Computed values

## tetragonal CeNi$_2$P$_2$ (space group I4/mmm, No. 139), (100)-oriented surface, 5.8 Å thick film
GGA-PBEsol results
mean nearest-neighbour distance: 2.348 angstrom
slab thickness between the outermost nuclei: 4.011 angstrom
separation of the closest pair of atoms: 2.188 angstrom

## full-Heusler MnFe$_2$Si, substitutional Sn impurity at the Fe site, 1 of 16 replaced
GGA-PBEsol results
DOS within ~0.4 eV of E$_F$: 0.850 states/eV per atom
spin polarization near the Fermi level: 75.74 %
cell spin magnetic moment: 26.01 Bohr magnetons
maximum local spin moment: 2.476 Bohr magnetons